Simulation summary

Formula & Space group & Case & Functional & Bond distance r_W–C (bond with the largest elongation, shear strain 0%) [Å] & Bond distance r_W–C (bond with the largest elongation, shear strain 1.4%) [Å] & Bond distance r_W–C (bond with the largest elongation, shear strain 3.5%) [Å] & Bond distance r_W–C (bond with the largest elongation, shear strain 7%) [Å] & Bond distance r_W–C (bond with the largest elongation, shear strain 10.5%) [Å] & Bond distance r_W–C (bond with the largest elongation, shear strain 14%) [Å] \\
\hline
hexagonal WC & P-6m2, hexagonal & WC-type structure, in shear on (0001) along [2-1-10], other stresses relaxed & r²SCAN & 2.199 & 2.213 & 2.234 & 2.272 & 2.314 & 2.359 \\